Calculated properties

Formula; Case; Theory; Remark; Infrared intensity (per cell, field normal to the surface) [km/mol]
clean Ru(0001) surface; band of the antisymmetric C-H stretch of CH3 bonded to C (4 modes per cell) at the reacting site after the step ZnEt* → Zn* + Et* (earlier: ZnEt2 dissociates at its bond to Et), 1.0 nm² surface cell; r2SCAN+rVV10; "not checked against measurements; the product may have lower forms"; 8.3